DFT results

Calculations on the elementary step AlH(CH3)2* → AlH(CH3)* + CH3* on NiAl(110) (Al/Ni termination) precovered with 2.4 acetylacetonate per nm² (1.64 nm² cell, acac: acetylacetonate) with RPBE//rev-vdW-DF2 (remark: this method puts whole depositions too far uphill; an adsorbed state may be short-lived) yield a ΔE of reaction with adsorbates at infinite separation of -0.14 eV. With optB88-vdW//rev-vdW-DF2, we obtain for CH3CH2CHC* → CH3CHCHC* + H* on Co/Si-terminated CoSi2(110) (remark: not checked against measurements) a ΔE of reaction with adsorbates at infinite separation of 0.43 eV. With RPBE//rev-vdW-DF2, we obtain for CH3CHCH2* → CH2CHCH2* + H* on N/Ti-terminated TiN(100) (remark: not checked against measurements) a ΔE of reaction with adsorbates at infinite separation of 0.51 eV. With HSE06-D3(BJ)//r²SCAN+rVV10, we obtain for the etch step (*O)2SiF2 + HF(g) + H2O(g) → (*O)SiF3 + *OH + H2O(g) (HF breaking the Si-O back bond, with H2O as the proton's relay; once the site has reacted with 1 HF) on amorphous SiO2 surface with 1.4 free OH/nm² (at the Si that starts bonded to F at 1.58, F at 1.58, O at 1.59 and O at 1.61 Å, whose 1.61 Å bond breaks, 1.45 nm² cell) (remark: not checked against measurements; one patch of a glass that a learned potential made; one site of one small amorphous model; other bonds change too; the surface is metastable, as it has a lower form) a reaction energy ΔE_r (free reactants → free products) of -0.83 eV and a desorption energy of the gas-phase product of 0.54 eV. Calculations on the reaction Rh(EtCp)(cod)* → Rh(EtCp)* + cod* on Rh(211) (cod: 1,5-cyclooctadiene) with rev-vdW-DF2 (remark: this method puts whole depositions too far uphill; an adsorbate's ring lies on the surface, and has nearly left its metal) yield a ΔE of reaction with adsorbates at infinite separation of -1.61 eV. Calculations on the Si3H8* → SiH3SiH2* + SiH3* step on Si-terminated tetragonal-phase WSi2(112) at a pre-coverage of 14.5 Si nm⁻² (1.24 nm² cell) with r²SCAN+rVV10//rev-vdW-DF2 (remark: not checked against measurements; the surface itself rearranges; the layer rearranges into a lower form than its reference; an adsorbed state may be short-lived; the search may have missed a lower arrangement of the layer) yield a ΔE of reaction with adsorbates at infinite separation of -1.60 eV. Calculations on the reaction Ti(N(CH3)2)3(Cp)* → Ti(CH3NCH2)(N(CH3)2)2(Cp)* + H* on Si-terminated C49-TiSi2(021) (axes a < c < b) with optB88-vdW//rev-vdW-DF2 (remark: this method puts whole depositions too far uphill) yield a ΔE of reaction with adsorbates at infinite separation of -0.25 eV. Calculations on the reaction O-H* + O-Ti(NMe2)3* → (O)2Ti(NMe2)2* + HNMe2 (later ligand exchange; following O-H* + Ti(NMe2)4 → O-Ti(NMe2)3* + HNMe2; the grafted Ti is bonded to two O and one OH of the surface) on amorphous Ta2O5 with 4.7 OH per nm² (1.27 nm² cell) with RPBE//r²SCAN+rVV10 (remark: not checked against measurements; one patch of a glass that a learned potential made) yield a ΔE to the non-interacting products (reaction energy) of -1.54 eV, a surface reaction energy excluding product desorption of -1.60 eV and a desorption energy of the gaseous product of 0.05 eV. Calculations on the reaction SiH2CH3* + H* → SiH2* + CH4(g) (elimination from an adsorbed fragment; the group's CH3 leaves with the other site's H) at neighbouring atoms of two dimers in one row (Ge-SiH2CH3 and Ge-H) on otherwise H-covered Ge(001) with a (2×1) reconstruction (2.56 nm² cell) with r²SCAN+rVV10 (remark: not checked against measurements; a state with two lone dangling bonds may have a lower, spin-polarized form; its electronic state is in doubt; other bonds change too; the path's product lies well above the lowest) yield a ΔE to the non-interacting products (reaction energy) of 1.44 eV and a desorption energy of the gaseous product of 0.07 eV. Calculations on CH3CCH* → CH2CCH* + H* on Ir(100) with optB88-vdW//rev-vdW-DF2 (remark: not checked against measurements) yield a ΔE of reaction with adsorbates at infinite separation of -0.09 eV. Calculations on the reaction NiO(iPr-dad)* → Ni(iPr-dad)* + O* on Ni(111) (iPr-dad: 1,4-diisopropyl-1,4-diazabutadiene) with RPBE//rev-vdW-DF2 (remark: this method puts whole depositions too far uphill) yield a ΔE of reaction with adsorbates at infinite separation of 0.14 eV. Calculations on the decomposition CHCHCCH* → CHCCH* + CH* on MoSi2(110) (tetragonal, Mo/Si-terminated) with rev-vdW-DF2 (remark: not checked against measurements) yield a ΔE of reaction with adsorbates at infinite separation of -0.42 eV.